Compound	Space group	Case	Method	Result
Ir4Nb5Pt	P4/mmm	-	r2SCAN	field gradient Vzz (Pt) -7.67 ×10²¹ V/m²; field gradient's asymmetry (Pt) 0.00
MnO12S3Ti	R3c	evaluated at temperature T = 300 K	r2SCAN+U	frequency below which heat is carried (90%) 298 cm-1
AuMg3Rh2	P4/mmm	197Au Mössbauer effect	r2SCAN	quadrupole splitting (Au) -2.38 mm/s; field gradient Vzz (Au) -22.4 ×10²¹ V/m²; field gradient's asymmetry (Au) 0.00
AuBaBi2	Cmcm	-	r2SCAN+rVV10	quadrupole coupling size (Au) 120 MHz; highest NQR line (Au) 61.0 MHz
Sr2CaBN3	P4/mmm	-	r2SCAN + spin-orbit coupling	undoped Seebeck coefficient (a, 600 K) -32 μV/K; undoped Seebeck coefficient (a, 900 K) 0 μV/K; undoped Seebeck coefficient (c, 600 K) -1117 μV/K
FeIn2TeSe3	P1	-	r2SCAN+rVV10	rms displacement at 298 K (Fe, a) 0.123 Å; rms displacement at 298 K (Fe, b) 0.120 Å; rms displacement at 298 K (Fe, c) 0.125 Å; rms displacement at 298 K (In, a) 0.128 Å; rms displacement at 298 K (In, b) 0.124 Å; rms displacement at 298 K (In, c) 0.123 Å
SrAu2Ga5	C2/m	-	r2SCAN	field gradient Vzz (Au) 10.9 ×10²¹ V/m²; field gradient's asymmetry (Au) 0.26
Au3Mg2Y3	P63/mcm	197Au Mössbauer effect	r2SCAN	quadrupole splitting (Au) -0.97 mm/s; field gradient Vzz (Au) -8.33 ×10²¹ V/m²; field gradient's asymmetry (Au) 0.77
AuGaTi2	P4/mmm	-	r2SCAN	Curie Weiss temperature 164 K
Co4Ni7Pt	P-1	-	r2SCAN	field gradient Vzz (Pt) -1.98 ×10²¹ V/m²; field gradient's asymmetry (Pt) 0.49
Al2GaTe3	C2/m	-	HSE06 + spin-orbit coupling	undoped Seebeck coefficient (best conducting, 900 K) -55 μV/K; undoped Seebeck coefficient (third, 900 K) -124 μV/K
FeRhIrPt	Pmmm	-	r2SCAN	quadrupole coupling size (Ir) 115 MHz; highest NQR line (Ir) 60.8 MHz; field gradient Vzz (Pt) -6.10 ×10²¹ V/m²; field gradient's asymmetry (Pt) 0.64